Calculated properties

According to DD-PBE0 on HSE06 geometries, vanadium at the Al position in wurtzite AlN (P6₃mc) (charge 0, spin 1, about C3v symmetry, nucleus: Al with 4 N at 1.88 to 1.90 Å, 3.13 Å from the atom with the most spin, mean of 6 alike) (remark: the isotropic part lacks core polarization) has an a_iso(²⁷Al) of 7.66 MHz and an axial part b of the aluminum-27 hyperfine interaction (A∥ = A_iso + 2b) of 0.83 MHz.